[r²SCAN] KCuH3 in I4/mcm, neutral C interstitial, 30-atom supercell, elemental reference states: E_form = 1.4 eV
[GGA-PBE] MgZnO2 in P4/mmm, neutral O vacancy (next to 2 Mg and 4 Zn), under +3% of biaxial strain in the (001) plane, 32-atom cell: average outward breathing displacement of the defect's nearest neighbours = -0.060 Å, greatest distance moved by any host atom = 0.492 Å
[WC] ZrTi2 in P6/mmm, (10-10) face, 8.1 Å thick: density of states within about 0.2 eV of the Fermi energy = 1.710 states/eV per atom
[TPSS] Mg6SiSn2 in Immm, (001) surface, 21.0 Å film (remark: doubtful: the gap is so narrow that the bands may be crossed or inverted): calculated minimum vertical band gap = 0.087 eV
[GGA-PBEsol] CsKAg2O2 in Immm: density ρ = 4.797 g/cm3, avg. NN distance rNN = 2.286 Å, lattice constant a = 5.919 Å, lattice parameter b = 9.701 Å, c = 10.12 Å, mean nearest-neighbour (NN) distance of cesium for a coordination number of 4 = 2.941 Å
[r²SCAN] ZrSSe, sheet: lattice constant a = 3.752 Å, lattice parameter b = 6.490 Å, thickness excluding van der Waals radii = 3.205 Å
[GGA-PBEsol] Ir2SbAsS2 in P21: calculated electronic band gap = 1.1 eV
[GGA-PBEsol] Co4Pd3 in C2/m, (100) face, 15.6 Å thick: surface energy per unit area = 2.3 J/m2